DFT results

ordered In$_{0.5}$Ga$_{0.5}$N (space group P3m1, trigonal); GFN1-xTB (tight binding); bulk modulus 86 GPa
AgFeNiAl (space group F$\bar{4}$3m, cubic); DFT-PBE; net magnetic moment 0.81 μB per atom
Li$_2$ZrMoO$_6$ (space group R3, rhombohedral), at 2.5 GPa; DFT-PBE; change in volume -2.373 %
AgAuClI (space group Pmm2, orthorhombic); PBE0@PBE; calculated band gap 1.71 eV
Ti$_4$CN$_3$ (space group C2/m, monoclinic); GFN1-xTB (tight binding); volume 9.4 Å³ per atom
KNaGa2Te4 (space group I422), +2% uniaxial strain along [110], other dimensions held; MACE-MPA-0 (machine-learned potential); energy relative to the unstrained cell 1.109 meV/atom; uniaxial stress, positive in tension 0.542 GPa
AgGeN (space group P6$_3$mc, hexagonal); MS2 (remark: doubtful); density of states within about 0.2 eV of the Fermi level 0.047 states/eV per atom
CaF2-type CoSi$_2$; DFT-PBEsol; density of states within about 0.2 eV of the Fermi level 0.338 states/eV per atom; mean Fermi velocity 7.534 10⁵ m/s
Ti$_2$ZrNbGe$_2$Si$_6$ (space group C222, orthorhombic), +1.6% biaxial strain in the (010) plane, other dimensions held; DFT-PBEsol; density of states within about 0.4 eV of the Fermi level 0.300 states/eV per atom; mean in-plane stress, positive in tension 5.012 GPa
SnGeS3Se (space group Ima2); DFT-PBEsol; volume 22.0 Å³ per atom
ordered In$_{0.25}$Ga$_{0.75}$As (space group P$\bar{4}$3m, cubic), +2.4% biaxial strain in the (001) plane, other dimensions held; GFN1-xTB (tight binding); energy relative to the unstrained cell 10.83 meV/atom; mean in-plane stress, positive in tension 2.811 GPa
ScInAl$_4$N$_6$ (space group Cm, monoclinic), +1.5% biaxial strain in the (001) plane; DFT-PBE (remark: doubtful); hole mass (harmonic mean over directions) 1.078 m_e